[r2SCAN] orthorhombic BCoFe (space group Fmmm, no. 69), (210) slab: vacuum work function = 4.58 eV
[r2SCAN] rhombohedral OPbRa3 (space group R-3, no. 148), (01-12) slab: vacuum work function = 2.27 eV
[r2SCAN] Zr3N2 (space group R-3c), (10-10) surface: vacuum work function = 3.29 eV
[r2SCAN] rhombohedral Nb7Zr (space group R-3m, no. 166), (10-11) slab: vacuum work function = 3.44 eV
[r2SCAN] tetragonal Hf2Mg3Pt6Ti (space group I4/mmm, no. 139), (100) slab: vacuum work function = 4.16 eV
[r2SCAN] PtBe4Al (space group P63mc), (11-20) surface: vacuum work function = 4.29 eV
[PBEsol] orthorhombic SnTa3 (space group Cmcm, no. 63), (010) slab: vacuum work function = 4.20 eV
[r2SCAN] Pd2TiO6 (space group P42/mnm), (110) surface: vacuum work function = 7.33 eV
[r2SCAN] trigonal CSi (space group P-3m1, no. 164), (01-13) slab: vacuum work function = 5.27 eV [observed: CSi (phase not stated): work function = 3.5 eV (apparent (Richardson) work function, thermionic emission)]
[r2SCAN] cubic InMg (space group Fd-3m, no. 227), (100) slab: vacuum work function = 4.03 eV
[r2SCAN] cubic AlIrO6Sr2 (space group Fm-3m, no. 225), (110) slab: vacuum work function = 5.14 eV
[PBEsol] cubic CuTi3 (space group Pm-3n, no. 223), (321) slab: vacuum work function = 3.69 eV
[r2SCAN+rVV10] orthorhombic GeTe2Tl (space group Pbam, no. 55), (110) slab: vacuum work function = 4.25 eV
[r2SCAN+rVV10] trigonal Bi2LaMg2 (space group P-3m1, no. 164), (01-13) slab: vacuum work function = 3.47 eV
[r2SCAN] cubic IrPRh (space group F-43m, no. 216), (100) slab: vacuum work function = 5.02 eV
[r2SCAN] Sr7LaPt2 (space group C2/m), (010) surface: vacuum work function = 2.47 eV